Computed values

formula	symmetry	case	method	log10 of the H tracer diffusion coefficient (or its upper bound) at 600 K with 2% H vacancies, from MD with a universal interatomic potential [cm²/s]	base-10 logarithm of the hydrogen ion conductivity (or its upper limit) at 600 K with 2% vacancies on the hydrogen sublattice from molecular dynamics using a universal machine-learning potential [S/cm]	H diffusion activation energy Ea (2% of H sites vacant, MD with a universal MLIP) [eV]
SrLaH5	Cc	element: H, temperature: 600, vacancies: 2	PET-MAD, by classical dynamics	-5.33	0.02	0.27
La3Sr2H13	C2, #5	element: H, temperature: 600, vacancies: 2	PET-MAD, by classical dynamics	-5.23	0.08	0.24